PbGeHf2O6 in P4/mmm, #123 | GGA-PBEsol (remark: doubtful) | harmonic mean of the directional hole effective masses: 1.634 mₑ
In4GaN5 in R-3m | GGA-PBEsol (remark: doubtful: the gap is so narrow that the bands may be inverted) | harmonic mean of the directional hole effective masses: 0.559 mₑ
ScZnInO4 in R3m, #160, biaxial ε∥ = +0.75%, (11-20) plane | r²SCAN | harmonic mean of the directional hole effective masses: 1.886 mₑ | E_strain: 0.844 meV/atom | average in-plane stress (σxx + σyy)/2 (tensile > 0): 1.584 GPa
Ga2PAs in P3m1, #156 | LDA | harmonic mean of the directional hole effective masses: 0.150 mₑ | Hill shear modulus: 50.76 GPa | Young's modulus (Voigt–Reuss–Hill average): 126.2 GPa | second-order elastic constant C11: 158.4 GPa | second-order elastic constant C12: 48.76 GPa
Cd2I3Cl in R-3m, #166, biaxial ε∥ = +0.8%, (0001) plane | vdW-DF-cx (remark: doubtful) | harmonic mean of the directional hole effective masses: 0.726 mₑ
BiNbO4 in Cmmm, #65 | LDA | harmonic mean of the directional hole effective masses: 0.359 mₑ
Cd2Zn3Se4Te in Imm2 | GGA-PBE (remark: doubtful) | harmonic mean of the directional hole effective masses: 0.177 mₑ
tetragonal BaTiO3, biaxial ε∥ = +3%, (100) plane | revPBE (remark: doubtful) | harmonic mean of the directional hole effective masses: 1.241 mₑ